When CHCCH adsorbed on the Ir(100) surface is calculated with RPBE//rev-vdW-DF2 (remark: the same calculation in rev-vdW-DF2 missed its lab check), the formation energy relative to CH4(g) and H2(g) is 3.69 eV.
When Al(CH3)2 on Al/Co-terminated CoAl(110) with 3.3 preadsorbed PF3 per nm² (0.91 nm² surface supercell) is calculated with rev-vdW-DF2 (remark: this method missed its lab check on clean surfaces; an adsorbed state may be short-lived), the formation energy, ΔE_form, using solid Al, CH4 gas and H2 gas as references is -0.01 eV and the change in adsorption energy relative to the clean surface (positive = weaker binding) is 0.05 eV.
We ran r2SCAN+rVV10//rev-vdW-DF2 on Rh(cod)Cp adsorbed on Rh(211) precovered with 1.1 (Cp) per nm² (1.78 nm² cell, cod: 1,5-cyclooctadiene) (remark: the same calculation in rev-vdW-DF2 missed its lab check on clean surfaces; the slab's lower magnetic state isn't used) and found that its formation energy (against Rh(cod)Cp(g)) is -3.36 eV and its change in adsorption energy relative to the clean surface (positive = weaker binding) is 0.40 eV.
We ran RPBE//rev-vdW-DF2 on an adsorbed H atom on the Al-terminated Al3Ti(110) surface precovered with 10.7 C atoms/nm² (1.4 nm² surface supercell) (remark: the same calculation in rev-vdW-DF2 missed its lab check on clean surfaces; the surface itself rearranges; the layer rearranges into a lower form than its reference; the layer has a lower arrangement that the search missed; may include a further rebuilding of the surface) and found that its formation energy E_f with respect to gaseous H2 is -0.61 eV and its change in adsorption energy relative to the clean surface (positive = weaker binding) is -0.63 eV.
We ran rev-vdW-DF2 on cyclo[CH2CHCHCHCHCH] adsorbed on Ru/Si-terminated CsCl-type RuSi(110) precovered with 14.4 Si per nm² (0.97 nm² surface supercell) (remark: this method missed its lab check on clean surfaces) and found that its formation energy relative to CH4(g) and H2(g) is 5.56 eV and its change in adsorption energy relative to the clean surface (positive = weaker binding) is 0.16 eV.
When Ni(NO) adsorbed on Ni/Si-terminated NiSi(010) (axes b < a < c) is calculated with optB88-vdW//rev-vdW-DF2 (remark: the same calculation in rev-vdW-DF2 missed its lab check), the formation energy (reference phases: Ni(s), NH3(g), H2O(g), H2(g)) is 1.60 eV.
When SiH3 on acac-precovered Mo(110) (1.7 acac/nm²) (1.75 nm² cell, acac: acetylacetonate) is calculated with r2SCAN+rVV10//rev-vdW-DF2 (remark: the same calculation in rev-vdW-DF2 missed its lab check on clean surfaces; an adsorbed state may be short-lived; the search may have missed a lower arrangement of the layer), the formation energy relative to SiH4(g) and H2(g) is -2.37 eV.
When F on O's site in amorphous In-Ga-Zn oxide (In:Ga:Zn = 2:1:3) (at an O site originally bonded to Zn at 1.88 Å, Zn at 1.92 Å, In at 2.04 Å, Fermi level at the conduction band minimum, against ½F2 and ½O2) is calculated with DD-PBE0 (remark: a learned potential made the glass; not checked against measurements; one site in one model; includes a lasting rearrangement of the glass), the defect formation energy, q = +1 is -0.86 eV.
We ran HSE06 on fluorine substituting for oxygen in amorphous InGaZnO4 (EF at the CB minimum, chemical potentials set to half the F2 and O2 energies, oxygen site previously 1.86 Å from Ga, 1.97 Å from Zn and 2.21 Å from In) (remark: a learned potential made the glass; not checked against measurements; one site in one model; includes a lasting rearrangement of the glass) and found that its defect formation energy, q = +1 is -0.73 eV.
We ran rev-vdW-DF2 on SiHOCH(CH3)2 adsorbed on Si/Ti-terminated C54-TiSi2(131) (axes a < b < c) (remark: this method missed its lab check) and found that its ΔE_form (ref. CH4(g), H2O(g), SiH4(g), H2(g)) is -0.44 eV.
We ran DD-PBE0 on oxygen interstitial (O_i) in amorphous In-Ga oxide with In:Ga = 1:5 (site whose q = 0 relaxed structure is a peroxide, Ga–O distances 2.00 and 2.09 Å to one O and 1.87 and 1.99 Å to its partner, n-type limit with EF at the CBM, ½O2 reservoir) (remark: a learned potential made the glass; not checked against measurements, and a related check on crystals missed; one site in one model; includes a lasting rearrangement of the glass) and found that its defect formation energy, q = 0 is 1.13 eV.
When interstitial Ga near the interface of amorphous HfO2 on amorphous InGaZn4O7 (6.8 Å into the amorphous InGaZn4O7 from interface 1, bonded to 5 O at charge +3, Fermi level at the VBM of amorphous InGaZn4O7, against α-Ga) is calculated with HSE06 (remark: one site in one model; includes a wider rearrangement of the stack; the defect moves or rebonds away from this site; not converged with the cell's size; a hybrid's energy for a metal is a doubtful reference; not checked against measurements), the formation energy (q = +3) is -7.88 eV.
When Cu(CH3N(CH2)CH2CH(CH3)O)(dmap) adsorbed on Al/Cu-terminated θ-CuAl2(101) (dmap: 1-dimethylamino-2-propoxide) is calculated with rev-vdW-DF2 (remark: this method missed its lab check; the surface itself rearranges; some starts fell apart, so it may be short-lived), the formation energy w.r.t. Cu(s) + CH4(g) + NH3(g) + H2O(g) + H2(g) is 6.90 eV.
We ran RPBE//rev-vdW-DF2 on CH3CC on the Al-terminated (110) surface of D0₂₃ ZrAl3 (remark: the same calculation in rev-vdW-DF2 missed its lab check) and found that its formation energy relative to CH4(g) and H2(g) is 4.47 eV.
When Si on C's site near the interface of nitrided SiO2 on the polar faces of 4H-SiC (6.4 Å into the 4H-SiC from interface 1, the Si face, (0001), of 4H-SiC against nitrided SiO2, at a site bonded to 4 Si, Fermi level at the VBM of 4H-SiC, against Si and graphite) is calculated with HISS (remark: one site in one model; not checked against measurements), the formation energy (q = +2) is 3.88 eV, the formation energy (q = +1) is 3.88 eV and the formation energy (q = 0) is 4.45 eV.
We ran HISS on interstitial O near the interface of Al2O3 on cation-terminated In0.5Ga0.5As(001) (9.0 Å into the In0.5Ga0.5As from interface 2, the lower cation-terminated (001) face of In0.5Ga0.5As against Al2O3, bonded to 1 As + 1 Ga at charge 0, bonded to 2 Ga + 2 In at charge -2, Fermi level at the VBM of In0.5Ga0.5As, against O2 molecules) (remark: one site in one model; not checked against measurements) and found that its formation energy (q = 0) is -1.20 eV.
We ran DD-PBE0 on F_O in amorphous Ga-Zn oxide (Ga:Zn = 1:1) (O position with first-shell Ga at 1.86, 1.87 Å and Zn at 1.93 Å in the undefected host, EF at the CB minimum, (1/2)F2 and (1/2)O2 as energy references) (remark: a learned potential made the glass; not checked against measurements; one site in one model; includes a lasting rearrangement of the glass) and found that its defect formation energy, q = -1 is -0.99 eV.
When Ga replacing Si near the interface of SiO2 on the polar GaN surfaces (1.3 Å into the amorphous SiO2 from interface 2, the N face, (000-1), of GaN against SiO2, at a site bonded to 1 N + 3 O, Fermi level at the VBM of GaN, against α-Ga and Si) is calculated with r2SCAN (remark: one site in one model; not checked against measurements), the formation energy (q = +1) is 3.33 eV, the formation energy (q = 0) is 4.12 eV and the formation energy (q = -1) is 4.37 eV.
We ran RPBE//rev-vdW-DF2 on SiH2CH3 adsorbed on Si-terminated IrSi(011) (axes b < a < c) precovered with 8.9 Cl per nm² (1.57 nm² cell) (remark: the same calculation in rev-vdW-DF2 missed its lab check on clean surfaces) and found that its formation energy relative to CH4(g), SiH4(g) and H2(g) is 0.47 eV and its change in adsorption energy relative to the clean surface (positive = weaker binding) is 1.05 eV.
When the H interstitial near the amorphous Al2O3/bixbyite In2O3(001) interface (0.6 Å into the amorphous Al2O3 from interface 2, bonded to 1 O at charge +1, bonded to 2 Al at charge -1, Fermi level at the VBM of bixbyite In2O3, against H2 molecules) is calculated with r2SCAN (remark: one site in one model; not checked against measurements), the formation energy (q = +1) is -2.66 eV and the formation energy (q = 0) is 2.25 eV.
We ran rev-vdW-DF2 on Ru(cyclo[C(CH2CH2)CHCHCHCHCH]) adsorbed on Ru(10-15) precovered with 13.3 O per nm² (1.35 nm² cell) (remark: this method missed its lab check on clean surfaces; the layer rearranges into a higher form than its reference, and a lower one may exist; the search may have missed a lower arrangement of the layer) and found that its formation energy, ΔE_form, using solid Ru, CH4 gas and H2 gas as references is 7.62 eV and its change in adsorption energy relative to the clean surface (positive = weaker binding) is 2.33 eV.
When CH3N adsorbed on Pt(111) is calculated with r2SCAN+rVV10//rev-vdW-DF2 (remark: the same calculation in rev-vdW-DF2 missed its lab check), the formation energy relative to CH4(g), NH3(g) and H2(g) is 0.73 eV.
We ran r2SCAN+rVV10//rev-vdW-DF2 on surface-bound CN on aluminum-terminated NiAl(100) (remark: the same calculation in rev-vdW-DF2 missed its lab check) and found that its formation energy relative to CH4(g), NH3(g) and H2(g) is 1.74 eV.
We ran HSE06 (relaxed in HSE06) on oxygen interstitial (O_i) in amorphous In-Zn oxide with In:Zn = 2:1 (at a site where it rests at charge 0 as a peroxide ion, with O bonded to In at 2.26 Å, In at 2.31 Å, In at 2.34 Å, and O bonded to In at 2.22 Å, In at 2.33 Å, Zn at 2.47 Å, Fermi level at the conduction band minimum, against ½O2) (remark: a learned potential made the glass; not checked against measurements, and a related check on crystals missed; one site in one model; includes a lasting rearrangement of the glass) and found that its defect formation energy, q = -1 is 0.19 eV and its defect formation energy, q = -2 is -0.85 eV.